Computed values

Compound  Space group  Case  Functional  Result  measured
KBa5BiZn3Ge5O21  P2_1  -  r²SCAN  D_calc 5.09 g/cm³; decomposition energy ΔE_d (compound minus competing phases) 39 meV atom⁻¹; energy of cohesion 4.86 eV/atom  -
Ga2MoO6  Pbcn  -  r2SCAN+rVV10  D_calc 6.05 g/cm³; energy of cohesion 5.33 eV/atom  -
Pb2Se3  C2/m  -  r2SCAN+rVV10  D_calc 7.30 g/cm³; energy of cohesion 3.28 eV/atom; DOS(E_F) 0.061 per eV per atom  -
3R-tungsten(IV) sulfide  R3m  -  r2SCAN+D4  D_calc 7.53 g/cm³; decomposition energy ΔE_d (compound minus competing phases) -920 meV atom⁻¹  density 7.73 g/cm³ (3R)
Sc2Ti2ON2  R-3m  -  r²SCAN  D_calc 4.66 g/cm³; energy of cohesion 6.45 eV/atom; DOS(E_F) 0.46 per eV per atom  -
AcNbO4  I-4  -  r2SCAN+rVV10  D_calc 6.99 g/cm³; decomposition energy ΔE_d (compound minus competing phases) 13 meV atom⁻¹; energy of cohesion 7.12 eV/atom  -
YCuMg2S4  Cmcm  -  r²SCAN  D_calc 3.73 g/cm³; energy of cohesion 4.49 eV/atom  -
YPaO4  I41/amd  -  r²SCAN  D_calc 8.26 g/cm³; decomposition energy ΔE_d (compound minus competing phases) -156 meV atom⁻¹; energy of cohesion 7.66 eV/atom  -
NiZnAs  P-42m  -  r²SCAN  D_calc 7.53 g/cm³; decomposition energy ΔE_d (compound minus competing phases) 68 meV atom⁻¹; energy of cohesion 3.19 eV/atom; DOS(E_F) 0.35 per eV per atom  -
TaMo2Te4  P-1  -  r²SCAN  D_calc 7.83 g/cm³; decomposition energy ΔE_d (compound minus competing phases) 35 meV atom⁻¹; energy of cohesion 4.35 eV/atom; DOS(E_F) 0.31 per eV per atom  -
Na3Bi2O6  P2  -  r²SCAN  D_calc 6.04 g/cm³; decomposition energy ΔE_d (compound minus competing phases) 49 meV atom⁻¹; energy of cohesion 3.62 eV/atom  -
stannous telluride  Cmcm  -  r2SCAN+rVV10  D_calc 6.46 g/cm³; energy of cohesion 3.24 eV/atom; DOS(E_F) 0.009 per eV per atom  SnTe (Fm-3m): cohesive energy 568 kJ/mol (heats of formation); SnTe (NaCl type, Fm-3m): density 6.43 g/cm³
CaSn3O7  P-1  -  r²SCAN  D_calc 6.04 g/cm³; decomposition energy ΔE_d (compound minus competing phases) 73 meV atom⁻¹; energy of cohesion 4.97 eV/atom  -
Hf8CdAl2PbN5  P3m1  -  GGA-PBEsol  D_calc 11.89 g/cm³; decomposition energy ΔE_d (compound minus competing phases) 23 meV atom⁻¹; DOS(E_F) 0.26 per eV per atom  -
Sc4V6C9  Pm  non-spin-polarized  r²SCAN  D_calc 4.90 g/cm³; energy of cohesion 6.50 eV/atom; DOS(E_F) 0.285 per eV per atom  -
Li3Ni2SbO6  Fddd  -  r2SCAN+U  D_calc 5.27 g/cm³; decomposition energy ΔE_d (compound minus competing phases) -29 meV atom⁻¹  -